Simulation summary

r²SCAN gives IrRu5V2 in Cm an EFG tensor eigenvalue Vzz for Ir of 3.43 ×10²¹ V/m², a quadrupole asymmetry parameter for iridium of 0.30, an Ir NQCC (absolute value) of 67.7 MHz and a highest nuclear quadrupole resonance frequency of iridium of 34.4 MHz.

r²SCAN gives AgIrCa2C in P4/mmm an EFG tensor eigenvalue Vzz for Ir of -89.4 ×10²¹ V/m² and a quadrupole asymmetry parameter for iridium of 0.00.

r²SCAN predicts that Pt2Pd2Fe3 in C2/m has an EFG tensor eigenvalue Vzz for Pt of 3.48 ×10²¹ V/m² and a quadrupole asymmetry parameter for platinum of 0.64.

r²SCAN predicts that Sn3AuBa3 in C2/m has an EFG tensor eigenvalue Vzz for Au of 38.5 ×10²¹ V/m², a quadrupole asymmetry parameter for gold of 0.13, an Au NQCC (absolute value) of 510 MHz and a highest nuclear quadrupole resonance frequency of gold of 256 MHz.

r²SCAN gives Zr3Au2Zn7 in R-3m an EFG tensor eigenvalue Vzz for Au of -7.07 ×10²¹ V/m², a quadrupole asymmetry parameter for gold of 0.00, an Au NQCC (absolute value) of 93.5 MHz and a highest nuclear quadrupole resonance frequency of gold of 46.7 MHz.

r²SCAN predicts that Sn2AlLa5 in I4/mcm has an EFG tensor eigenvalue Vzz for Al of -0.17 ×10²¹ V/m², a quadrupole asymmetry parameter for aluminum of 0.00, an Al NQCC (absolute value) of 0.614 MHz and a highest nuclear quadrupole resonance frequency of aluminum of 0.184 MHz.

r²SCAN gives HfRhAu2 in Cmcm an EFG tensor eigenvalue Vzz for Au of 14.7 ×10²¹ V/m², a quadrupole asymmetry parameter for gold of 0.15, an Au NQCC (absolute value) of 194 MHz and a highest nuclear quadrupole resonance frequency of gold of 97.5 MHz.

r²SCAN gives AuTeO4 in P21/c an EFG tensor eigenvalue Vzz for Au of -10.2 ×10²¹ V/m², a quadrupole asymmetry parameter for gold of 0.55, an Au NQCC (absolute value) of 134 MHz and a highest nuclear quadrupole resonance frequency of gold of 70.4 MHz.

r2SCAN+rVV10 gives PtY2Te in R-3m an EFG tensor eigenvalue Vzz for Pt of 4.82 ×10²¹ V/m² and a quadrupole asymmetry parameter for platinum of 0.00.

r²SCAN gives PdIrO4 in P2/m an EFG tensor eigenvalue Vzz for Ir of 17.4 ×10²¹ V/m², a quadrupole asymmetry parameter for iridium of 0.32, an Ir NQCC (absolute value) of 343 MHz and a highest nuclear quadrupole resonance frequency of iridium of 174 MHz.

r²SCAN predicts that Y2NiIrAl in Imm2 has an EFG tensor eigenvalue Vzz for Ir of -28.6 ×10²¹ V/m², a quadrupole asymmetry parameter for iridium of 0.88, an Ir NQCC (absolute value) of 564 MHz and a highest nuclear quadrupole resonance frequency of iridium of 316 MHz.

r²SCAN gives β-AuSe in C2/m an EFG tensor eigenvalue Vzz for Au of -33.8 ×10²¹ V/m², a quadrupole asymmetry parameter for gold of 0.49, an Au NQCC (absolute value) of 447 MHz and a highest nuclear quadrupole resonance frequency of gold of 232 MHz.